Computed values

Crystal & Space group & System & Theory & Remark & Result \\
\hline
MgLaGe$_{2}$ & P4/mmm, no. 123 & - & PBEsol & without LO-TO splitting & top zone-centre optical mode 220 cm-1 \\
ordered In$_{0.5}$Ga$_{0.5}$P$_{0.5}$Sb$_{0.5}$ & P3m1, no. 156 & ε$_{biax}$ = -3% in the (0001) plane, all other strains zero & PBEsol & - & D(E) averaged from about 0.2 eV below to about 0.2 eV above E$_{F}$ 0.221 states/eV per atom; average Fermi velocity 3.968 10⁵ m/s; strain energy per atom 18.74 meV atom⁻¹; direction-averaged in-plane stress σ$_{ip}$ (positive for tension) -3.834 GPa \\
MgTi$_{2}$O$_{4}$ & Fd-3m, no. 227 & ε = +2% along [001], all other strain components zero & r2SCAN+rVV10 & - & D(E) averaged from about 0.4 eV below to about 0.4 eV above E$_{F}$ 0.609 states/eV per atom \\
ordered In$_{0.8}$Al$_{0.2}$Sb$_{0.8}$As$_{0.2}$ & Imm2, no. 44 & - & SevenNet-l3i5 (machine-learned potential) & - & Hill-averaged shear modulus G$_{H}$ 14.50 GPa; VRH-averaged elastic modulus E 38.86 GPa; VRH Poisson's ratio 0.340; Vickers hardness (empirical model) 2.189 GPa; isotropic aggregate V$_{P}$ 3.409 km/s; polycrystalline transverse sound velocity 1.676 km/s \\
Cd$_{5}$ZnSe$_{4}$Te$_{2}$ & Cm, no. 8 & - & rev-vdW-DF2 & - & formation energy from the elements -0.5 eV/atom \\
AgNi2AlO4 & I-42m & on the lattice of AgZn2AlO4 & rVV10 & - & net magnetization 0.5 μB/atom \\
SrMgTl$_{2}$Cl$_{6}$ & R-3, no. 148 & - & HSE06 & doubtful & electron effective mass 0.68 mₑ \\
SrAlSn$_{3}$ & I4mm, no. 107 & - & rVV10 & - & D(E) averaged from about 0.2 eV below to about 0.2 eV above E$_{F}$ 0.396 states/eV per atom \\